cubic BaHg in Pm-3m by r²SCAN (remark: metallic, and in good metals electrons carry most of the heat) -> bulk over shear modulus 1.83, longitudinal sound speed 2.45 km/s, transverse sound speed 1.38 km/s, mean sound speed 1.53 km/s, Debye temperature 138 K, minimum lattice thermal conductivity 0.26 W/(m K)
Sc4HfN4 in I4/m by r²SCAN -> elastic constant (C16) -10.7 GPa
Ce3ON2 in Immm by r²SCAN -> volume 16 Å³ per atom
ZrTiMn in Imma by r²SCAN -> colour CIELAB (L*) 80, colour CIELAB (a*) -4, colour CIELAB (b*) 7, colour CIELAB (C*) 8